Formula; Symmetry; Theory; Result
Be₃NiFe; Cmcm, No. 63; r2SCAN meta-GGA; "largest atom-resolved magnetic moment 2.02 μB; μ0M 0.00 T; absolute value of the spin polarization at EF 0.0 %; E(lowest non-FM order) − E(FM) -72 meV per magnetic atom"
PbZr₃; Pm3̄n, No. 223; r2SCAN meta-GGA; "largest atom-resolved magnetic moment 0.18 μB; μ0M 0.13 T; absolute value of the spin polarization at EF 25 %; E(lowest non-FM order) − E(FM) 11 meV per magnetic atom"
Mn2Pd4BiSb; R-3m; DFT (PBE); "largest atom-resolved magnetic moment 4.05 μB; μ0M 0.72 T; absolute value of the spin polarization at EF 13 %; E(lowest non-FM order) − E(FM) 21 meV per magnetic atom"
TlMnCrCl6; F-43m; r2SCAN+U+rVV10; "largest atom-resolved magnetic moment 4.41 μB; μ0M 0.41 T; E(lowest non-FM order) − E(FM) 23 meV per magnetic atom"